Calculated properties

r²SCAN+rVV10 gives a suspended 6-cation-layer-thick TiO2 membrane cut parallel to the (001) plane of anatase (I41/amd) (2×2 cell, with 1 × (3 O replaced by 2 N) on each face per 57 Å² cell) (remark: not checked against measurements) a mean bond length of N bound to 3 cations (inside the film) of 1.89 Å, a mean Bader charge of N bound to 3 cations (inside the film) of -1.30 e, a mean bond length of N bound to 4 cations (inside the film) of 2.06 Å and a mean Bader charge of N bound to 4 cations (inside the film) of -1.42 e.